Simulation summary

formula & space group & system & theory & result \\
\hline
NbWMoSi₆ & Fmm2 & - & MACE-MPA-0 (machine-learned potential) & bulk modulus 257 GPa \\
InGa₃P₃As & P3m1 & - & GFN1-xTB (tight binding) & average volume per atom 23.4 Å^3/atom \\
BaCaTi₂O₆ & P4/mmm & +1.5% biaxial strain in the (001) plane & PBEsol & average volume per atom 12.2 Å^3/atom \\
Li2OsFeN6 & R-3 & - & LDA & D(E) averaged from about 0.2 eV below to about 0.2 eV above E_F 0.722 states/eV per atom; maximum local spin moment 0.204 μB \\